Simulation summary

Q: What does transition-state theory on r2SCAN+rVV10 (no better than guessing on published processes) give for the initial uptake of RuO4 after the inhibitor acetylacetone (enol) (100 Pa; a full layer wherever it stays) on bare Ru(0001) surface relative to amorphous SiO2 with 4.1 OH nm⁻² (precursor pressure at the surface 10 Pa) (remark: this method missed its lab check on sticking probabilities; first steps on ideal surfaces, not a film's selectivity; one patch of a glass that a learned potential made; the limits are for a further step that takes 1 s or no time; the slab has a lower form; this approach missed its lab check on selectivity; uptake on Ru(0001) may be too high)?
A: The lower bound on log10(r_uptake on Ru(0001) / r_uptake on SiO2) at 150 °C is 11.3, the lower bound on log10(r_uptake on Ru(0001) / r_uptake on SiO2) at 250 °C is 10.0, the lower bound on log10(r_uptake on Ru(0001) / r_uptake on SiO2) at 350 °C is 9.1, the upper estimate of log10 of the uptake rate on Ru(0001) relative to SiO2 at 150 °C is 23.4, the upper estimate of log10 of the uptake rate on Ru(0001) relative to SiO2 at 250 °C is 22.0 and the upper estimate of log10 of the uptake rate on Ru(0001) relative to SiO2 at 350 °C is 21.1.